Computed values

Crystal & System & Functional & Remark & Result \\
\hline
clean (0001) surface of the α polymorph of Al$_{2}$O$_{3}$ & reaction AlMe2* → AlMe* + Me* (further dissociation; following AlMe3 → AlMe2* + Me*; the grafted Al is bonded to three O of the surface), periodic surface cell, 1.37 nm² & HSE06-D3(BJ)//r2SCAN+rVV10 & not checked against measurements & forward reaction barrier, E$_{a}$,fwd 0.01 eV; energetic span δE, max(E$_{j}$ − E$_{i}$) with state j after state i 0.01 eV \\
Si(111), with one OH on each top Si atom & reaction O-H* + InMe3 → O-InMe2* + CH4 (first ligand exchange), slab area 1.15 nm² per cell & RPBE//r2SCAN+rVV10 & r2SCAN+rVV10 missed its lab check on barriers & barrier height ΔE‡ referenced to the adsorbed reactant state 0.61 eV; transition-state energy relative to the separated reactants 0.75 eV; reverse activation energy relative to the adsorbed products 1.53 eV; overall activation energy (maximum energy increase from any state to any later state, including desorption) 0.75 eV \\